Simulation summary

We ran PBEsol+D3(BJ) on orthorhombic AlGaNAs(110) surface in Pmn21 (12.6 Å film) and found that its ionisation energy is 5.41 eV.
We ran HLE17 on orthorhombic Cd3Se2Te(010) surface in Imm2 (13.2 Å film) and found that its ionisation energy is 6.75 eV.
We ran rVV10 on a sheet of HfZrS4 in C2/c (1 layer) and found that its ionisation energy is 6.56 eV.
When a sheet of Sn2PtSe6 in C2/m (2 layers) is calculated with r²SCAN, the ionisation energy is 5.92 eV.
We ran HSE06 on rhombohedral Zn4MgS4Te(11-20) surface in R3m (7.9 Å film) and found that its ionisation energy is 6.04 eV.
We ran LDA+U on monoclinic V2Sr2O7(110) surface in C2/m (17.6 Å film) and found that its ionisation energy is 6.21 eV.
We ran HSE12 on a slab cut parallel to the (110) plane of Fr2Se (about 15 Å thick) and found that its ionisation energy is 3.64 eV.
We ran TASK on tetragonal Be2CaN2(100) surface in I4/mcm (11.1 Å film) and found that its ionisation energy is 5.17 eV.
When the (11-20) surface of SrAuAs in P63/mmc (4.5 Å film) is calculated with r²SCAN, the ionisation energy is 3.81 eV.
When the (100) surface of In3Al2P3As2 in Imm2 (6.1 Å film) is calculated with r²SCAN, the ionisation energy is 5.29 eV.
We ran BEEF-vdW on tetragonal AlIn4P3Sb2(100) surface in I-4m2 (8.6 Å film) and found that its ionisation energy is 4.94 eV.
When a sheet of PtSe2 in R-3m (3 layers) is calculated with HSE12s, the ionisation energy is 5.44 eV.
We ran r2SCAN+rVV10 on a freestanding sheet of Mn2GeI6 and found that its ionisation energy is 6.13 eV.
When a (100) film of InP (about 14 Å thick) is calculated with HISS, the ionisation energy is 5.98 eV.
We ran r²SCAN on the (10-10) surface of MgCd2Se3 in P-3m1 (6.8 Å film) and found that its ionisation energy is 4.87 eV.
When tetragonal AlZn2AgSe4(100) surface in I-42m (5.8 Å film) is calculated with HSE06, the ionisation energy is 6.27 eV.
When low-temperature orthorhombic NaCN(001) surface in Pmmn (19.4 Å film) is calculated with MS1, the ionisation energy is 7.55 eV.
We ran PBEsol on orthorhombic NaC(010) surface in Immm (10.8 Å film) and found that its ionisation energy is 5.17 eV.
When hexagonal AuSrP(11-20) surface in P-6m2 (8.6 Å film) is calculated with r²SCAN, the ionisation energy is 3.58 eV.
When a sheet of Ag2HfCl6 in P-31m (4 layers) is calculated with HISS+SOC (remark: doubtful: the cell may not be fully relaxed), the ionisation energy is 8.53 eV.
We ran PBEsol on trigonal AlGa3P2Sb2(11-20) surface in P3m1 (10.2 Å film) and found that its ionisation energy is 4.85 eV.
When orthorhombic CdMg2S3(010) surface in Fdd2 (12.1 Å film) is calculated with PBEsol, the ionisation energy is 6.43 eV.
We ran rev-vdW-DF2 on a sheet of WMoS3Se in P2/m (2 layers) and found that its ionisation energy is 5.84 eV.
We ran MS-PBEl on the (11-20) surface of SrBeSbH in P3m1 (8.4 Å film) and found that its ionisation energy is 4.30 eV.